DFT results

- SrAg2Ge2 (space group I4/mmm), Ba substituting for Sr, 1 in 5: r2SCAN a-axis lattice constant 4.495 Å, c-axis lattice parameter 10.79 Å, ⟨d<sub>NN</sub>⟩ (dopant site, 16-fold coordination) 3.479 Å, ΔV<sub>atom</sub>/V<sub>atom</sub> 1.496 %
- delafossite AgInO<sub>2</sub>, P<sub>O</sub> defect, 1 of 14 replaced: PBEsol a-axis lattice constant 3.315 Å, c-axis lattice parameter 19.17 Å, ⟨d<sub>NN</sub>⟩ (dopant site, 4-fold coordination) 2.436 Å, ΔV<sub>atom</sub>/V<sub>atom</sub> 3.782 %
- gray selenium (Se), I<sub>Se</sub> defect, 1 of 27 replaced: PBE+D3(BJ) a-axis lattice constant 4.066 Å, c-axis lattice parameter 5.227 Å, ⟨d<sub>NN</sub>⟩ (dopant site, 2-fold coordination) 2.961 Å, ΔV<sub>atom</sub>/V<sub>atom</sub> 2.283 %
- NiCuAl<sub>2</sub> (space group P4/mmm): PBE a-axis lattice constant 2.928 Å, c-axis lattice parameter 5.919 Å